First-principles data

With MS2, we obtain for tetragonal TaZnTl2 (space group P4/mmm) a D(E) averaged from about 0.2 eV below to about 0.2 eV above EF of 0.652 states/eV per atom and a mean magnitude of the group velocity on the Fermi surface of 4.916 10⁵ m/s.

With DFT-HSE06, we obtain for tetragonal Cu2MnGeS4 (space group I-42m) a mean atomic volume of 19 Å³/atom.

Calculations on C14 TiCr2 (space group P63/mmc) (-3% biaxial strain in the (0001) plane) with HISS yield a theoretical E_gap of 0.0 eV.

With DFT-PBEsol, we obtain for trigonal Ta3Zr2CN4 (space group P3m1) a mean atomic volume of 11 Å³/atom.

Calculations on Co4Pt5Zn (space group P4/mmm) with DFT (LDA) yield a second-order elastic constant C13 of 197.0 GPa, a second-order elastic constant C33 of 357.7 GPa, a second-order elastic constant C44 of 132.5 GPa, a largest atomic spin magnetic moment of 1.783 Bohr magnetons, an orbital moment m_orb of the most strongly magnetic element of 0.085 Bohr magnetons and a Poisson's ratio (Voigt–Reuss–Hill average) of 0.303.

With PBEsol+DMFT, we obtain for Fe2CoNiB4 (space group Amm2) a largest local d moment surviving at long times in the paramagnet of 0.545 Bohr magnetons, a largest equal-time local magnetic moment of any d shell of 1.764 Bohr magnetons and a mass enhancement m*/m of 1.939.

With DFT-r2SCAN, we obtain for rhombohedral SrP2PtO6 (space group R-3) (on the lattice of SrB2PtO6) a threshold energy for strong absorption (10 per micrometer) of 2.869 eV, a R at 589 nm of 18.52 %, a n at 589 nm of 2.431, an optical extinction coefficient at a wavelength of 589 nm of 0.405, a n at 193 nm of 1.758 and an optical extinction coefficient at a wavelength of 193 nm of 1.112.

Calculations on triclinic C18H4I4N4S4 (space group P-1) (at 6 GPa) with DFT (LDA) yield a directionally averaged hole effective mass (harmonic mean) of 1.010 m₀.

Calculations on cubic NiRhPdGa (space group F-43m) (+2% biaxial strain in the (001) plane) with DFT-PBEsol yield an orbital moment m_orb of the most strongly magnetic element of 0.073 Bohr magnetons, an energy difference ΔE with respect to the unstrained lattice of 3.268 meV/atom and a direction-averaged in-plane stress σip (positive for tension) of 2.133 GPa.

With DFT (LDA), we obtain for monoclinic Pb3Sn2Se2Te3 (space group C2/m) an enthalpy of formation of -0.4 eV/atom.

With optB88-vdW, we obtain for rhombohedral PbTiH4 (space group R-3m) a theoretical E_gap of 0.0 eV.

With DFT (LDA), we obtain for orthorhombic UIrSi (space group Pnma) (+1.5% biaxial strain in the (001) plane) a theoretical E_gap of 0.0 eV.

With PET-OMat-S (machine-learned potential), we obtain for Mn12Ge5 (space group R32) a second-order elastic constant C44 of 49.25 GPa, a Poisson's ratio (Voigt–Reuss–Hill average) of 0.252, a polycrystalline P-wave velocity of 4.473 km/s, a polycrystalline transverse sound velocity of 2.576 km/s and a Debye temperature from elastic wave velocities of 366.2 K.

Calculations on orthorhombic La4PdO8 (space group Cmmm) with DFT-HSE06 (remark: doubtful) yield an electron band mass of 1.32 m₀.

With DSH, we obtain for tetragonal ZrGeO4 (space group P4/nbm) (-1% biaxial strain in the (001) plane) a theoretical Eg (direct) of 6.658 eV.

Calculations on 1T-PtS2 (+3% biaxial strain in the (10-10) plane) with rVV10 yield a theoretical E_gap of 0.3 eV. In experiments on unstrained PtS2 (P-3m1), the band gap is 0.95 eV (layer-type structure).